Simulation summary

formula & space group & case & functional & remark & result \\
\hline
tantalum molybdenum silicide Ta2MoSi2 & P4/mbm & - & r²SCAN & - & cell volume per atom 15 Å³ per atom \\
tantalum niobium carbide TaNbC2 & I41/amd & (101) facet, 8.0 Å thick film & PBEsol & - & workfunction 3.7 eV \\
InSb2Te3Se & Pm & - & rev-vdW-DF2 & - & cell volume per atom 30 Å³ per atom \\
Ta-Fe compound Ta3Fe & Pm-3n & neutral iron vacancy defect, Fe-rich limit, 32-atom supercell & LDA & doubtful: it includes the strain energy of another functional's geometry & defect formation enthalpy ΔHf 3.9 eV \\